Simulation summary

TbAs(100)/ThOS(001); r2SCAN+rVV10 (remark: this method failed a lab check: work of separation); work of separation 1.36 J/m²
AlInAs₂(100) [zincblende (110)]/CsICl₂(12-32); r2SCAN+rVV10; work of separation 0.35 J/m²; shortest distance across 2.23 Å; interface dipole 0.18 eV
NaAlF₄(010)/CaSb₂O₆(10-12); r2SCAN+rVV10; work of separation 0.78 J/m²; shortest distance across 2.24 Å; interface dipole -0.76 eV
Co(0001) on BN(110) (zinc blende structure); r2SCAN+rVV10 (remark: this method failed its lab check); work of separation 1.91 J/m²; work of adhesion (at most twice the metal's surface energy) 1.91 J/m²; contact angle 105 degrees; vs experimental value: Co on BN (cubic): work of adhesion 0.178 J/m² (polycrystal, liquid metal, high pressure high temperature contact, from solidified droplets, wetting angle)
bilayer of GeSe; r2SCAN+rVV10; work of separation 0.453 J/m²; shear stiffness 29.2 GPa/nm; gap between the layers' outermost nuclei 2.791 Å
In(101) on Pt2Si(101) (ThH2 structure); r2SCAN+rVV10 (remark: this method failed its lab check); work of separation 2.06 J/m²; work of adhesion (at most twice the metal's surface energy) 1.03 J/m²; contact angle 0 degrees
SrS(100)/ZnWO₄(010); r2SCAN+rVV10; work of separation 0.56 J/m²; shortest distance across 2.42 Å; interface dipole -0.97 eV
MgPd(100)/monoclinic HfZrO₄(001) [ferroelectric hafnia (100)]; r2SCAN+rVV10 (remark: this method failed a lab check: work of separation); work of separation 1.31 J/m²
P21212 Pd7Se4(010) on F-43m AlP(100); r2SCAN+rVV10 (remark: this method failed a lab check: work of separation); work of separation 2.24 J/m²
TaAs(101)/PtSe₂(0001); r2SCAN+rVV10; work of separation 1.06 J/m²; shortest distance across 2.56 Å; contact potential -0.21 eV
Y₃TaO₇(110)/PbS(111); r2SCAN+rVV10; work of separation 0.40 J/m²; shortest distance across 2.52 Å; interface dipole 0.30 eV
Mn₃Ga(001)/SrTiO₃(100); r2SCAN+rVV10 (remark: this method failed a lab check: work of separation); work of separation 2.56 J/m²
P6/mmm YSi2(11-20) on P63/mmc CuS(0001); r2SCAN+rVV10; work of separation 1.29 J/m²; shortest distance across 2.33 Å; contact potential -1.85 eV
TaO₂(100)/ZnSnSb₂(110); r2SCAN+rVV10 (remark: this method failed a lab check: work of separation); work of separation 0.75 J/m²
Pm-3m SrMg(111) on Pa-3 MgTe2(100); r2SCAN+rVV10 (remark: this method failed a lab check: work of separation); work of separation 2.49 J/m²
CoSn₂(101)/In₆WO₁₂(12-3-1); r2SCAN+rVV10 (remark: this method failed a lab check: work of separation); work of separation 1.01 J/m²